DFT results

tetragonal Ba₅CdSb₂ (space group I4/mcm, tetragonal) was studied in r2SCAN+rVV10, where its spin polarisation of the current, negative for the minority spin equals 23 %, its root-mean-square Fermi velocity equals 2.66 10⁵ m/s, its lowest plasma frequency of any direction equals 1.10 eV, its resistivity times mean free path equals 76.1 10⁻¹⁶ Ω m², its resistivity times mean free path, along the best axis equals 49.0 10⁻¹⁶ Ω m² and its resistivity times mean free path, along the worst axis equals 105.3 10⁻¹⁶ Ω m².
Li6GeSi (space group P21/m) was studied in r2SCAN+rVV10, where its spin polarisation of the current, negative for the minority spin equals 0.0 %, its root-mean-square Fermi velocity equals 5.73 10⁵ m/s, its lowest plasma frequency of any direction equals 1.49 eV, its resistivity times mean free path equals 39.5 10⁻¹⁶ Ω m², its resistivity times mean free path, along the best axis equals 19.4 10⁻¹⁶ Ω m² and its resistivity times mean free path, along the worst axis equals 98.7 10⁻¹⁶ Ω m².
Within r2SCAN+rVV10, Ti4Au3Cd5 (space group P4/mmm) is found to have a spin polarisation of the current, negative for the minority spin of 0.0 %, a root-mean-square Fermi velocity of 5.80 10⁵ m/s, a lowest plasma frequency of any direction of 3.13 eV, a resistivity times mean free path of 19.7 10⁻¹⁶ Ω m², a resistivity times mean free path, along the best axis of 18.1 10⁻¹⁶ Ω m² and a resistivity times mean free path, along the worst axis of 24.0 10⁻¹⁶ Ω m².
Chevrel-phase CuMo₃S₄ (space group P1̄, triclinic) was studied in r2SCAN+rVV10, where its spin polarisation of the current, negative for the minority spin equals 0.0 %, its root-mean-square Fermi velocity equals 1.95 10⁵ m/s, its lowest plasma frequency of any direction equals 1.57 eV, its resistivity times mean free path equals 31.0 10⁻¹⁶ Ω m², its resistivity times mean free path, along the best axis equals 26.3 10⁻¹⁶ Ω m² and its resistivity times mean free path, along the worst axis equals 41.8 10⁻¹⁶ Ω m².
Within r2SCAN+rVV10, trigonal In₂MoS₂ (space group P3̄m1, trigonal) is found to have a spin polarisation of the current, negative for the minority spin of 0.0 %, a root-mean-square Fermi velocity of 9.13 10⁵ m/s, a resistivity times mean free path of 23.3 10⁻¹⁶ Ω m², a resistivity times mean free path, along the best axis of 15.8 10⁻¹⁶ Ω m² and a highest plasma frequency of any direction of 5.86 eV.
orthorhombic La₃Ir₂C₂Sb (space group Pmmm, orthorhombic) was studied in r2SCAN+rVV10, where its spin polarisation of the current, negative for the minority spin equals 0.0 %, its root-mean-square Fermi velocity equals 6.27 10⁵ m/s, its lowest plasma frequency of any direction equals 1.89 eV, its resistivity times mean free path equals 14.1 10⁻¹⁶ Ω m², its resistivity times mean free path, along the best axis equals 6.9 10⁻¹⁶ Ω m² and its resistivity times mean free path, along the worst axis equals 80.4 10⁻¹⁶ Ω m².
Within DFT-r2SCAN, tetragonal CaNi₂P₂ (space group I4/mmm, tetragonal) is found to have a spin polarisation of the current, negative for the minority spin of 0.0 %.
monoclinic LaTh₂B₂C₃ (space group P2/m, monoclinic) was studied in r2SCAN+rVV10, where its spin polarisation of the current, negative for the minority spin equals 0.0 %, its root-mean-square Fermi velocity equals 3.20 10⁵ m/s, its lowest plasma frequency of any direction equals 2.03 eV, its resistivity times mean free path equals 19.6 10⁻¹⁶ Ω m², its resistivity times mean free path, along the best axis equals 15.7 10⁻¹⁶ Ω m² and its resistivity times mean free path, along the worst axis equals 35.9 10⁻¹⁶ Ω m².
tetragonal Sr₃Hg₂ (space group P4/mbm, tetragonal) was studied in r2SCAN+rVV10, where its spin polarisation of the current, negative for the minority spin equals 0.0 %, its root-mean-square Fermi velocity equals 3.81 10⁵ m/s, its lowest plasma frequency of any direction equals 2.63 eV, its resistivity times mean free path equals 23.9 10⁻¹⁶ Ω m², its resistivity times mean free path, along the best axis equals 18.1 10⁻¹⁶ Ω m² and its resistivity times mean free path, along the worst axis equals 28.5 10⁻¹⁶ Ω m².
Within r2SCAN+rVV10, tetragonal Nb₂Te (space group P4/nmm, tetragonal) is found to have a spin polarisation of the current, negative for the minority spin of 0.0 %, a root-mean-square Fermi velocity of 2.60 10⁵ m/s, a lowest plasma frequency of any direction of 1.78 eV, a resistivity times mean free path of 24.6 10⁻¹⁶ Ω m², a resistivity times mean free path, along the best axis of 21.6 10⁻¹⁶ Ω m² and a resistivity times mean free path, along the worst axis of 34.2 10⁻¹⁶ Ω m².
trigonal KAg₅Se (space group P3̄, trigonal) was studied in r2SCAN+rVV10, where its spin polarisation of the current, negative for the minority spin equals 0.0 %, its root-mean-square Fermi velocity equals 9.37 10⁵ m/s, its lowest plasma frequency of any direction equals 3.14 eV, its resistivity times mean free path equals 26.2 10⁻¹⁶ Ω m², its resistivity times mean free path, along the best axis equals 21.7 10⁻¹⁶ Ω m² and its resistivity times mean free path, along the worst axis equals 44.5 10⁻¹⁶ Ω m².
Within r2SCAN+rVV10, trigonal Hf₂In₃CCl₂ (space group P3̄m1, trigonal) is found to have a spin polarisation of the current, negative for the minority spin of 0.0 %, a root-mean-square Fermi velocity of 8.13 10⁵ m/s, a lowest plasma frequency of any direction of 0.30 eV, a resistivity times mean free path of 20.4 10⁻¹⁶ Ω m², a resistivity times mean free path, along the best axis of 13.6 10⁻¹⁶ Ω m² and a highest plasma frequency of any direction of 6.02 eV.
Within DFT-r2SCAN, tetragonal dihafnium silicide (Hf₂Si) (space group I4/mcm, tetragonal) is found to have a spin polarisation of the current, negative for the minority spin of 0.0 %.
Within DFT-r2SCAN, Y5Ru2 (space group C2/c) is found to have a spin polarisation of the current, negative for the minority spin of 0.0 %, a lowest plasma frequency of any direction of 1.54 eV, a highest plasma frequency of any direction of 1.93 eV, a resistivity times mean free path of 34.0 10⁻¹⁶ Ω m², a resistivity times mean free path, along the best axis of 30.3 10⁻¹⁶ Ω m² and a resistivity times mean free path, along the worst axis of 43.2 10⁻¹⁶ Ω m².
tetragonal Pd₄Zn₃I (space group I4/mmm, tetragonal) was studied in r2SCAN+rVV10, where its spin polarisation of the current, negative for the minority spin equals 0.0 %, its root-mean-square Fermi velocity equals 4.67 10⁵ m/s, its lowest plasma frequency of any direction equals 1.57 eV, its resistivity times mean free path equals 23.4 10⁻¹⁶ Ω m², its resistivity times mean free path, along the best axis equals 16.9 10⁻¹⁶ Ω m² and its resistivity times mean free path, along the worst axis equals 96.4 10⁻¹⁶ Ω m².
Within DFT-r2SCAN, cubic CaSc₃O₄ (space group Pm3̄m, cubic) is found to have a spin polarisation of the current, negative for the minority spin of 0.0 %, a lowest plasma frequency of any direction of 6.19 eV, a highest plasma frequency of any direction of 6.19 eV, a resistivity times mean free path of 9.2 10⁻¹⁶ Ω m², a resistivity times mean free path, along the best axis of 9.2 10⁻¹⁶ Ω m² and a resistivity times mean free path, along the worst axis of 9.2 10⁻¹⁶ Ω m².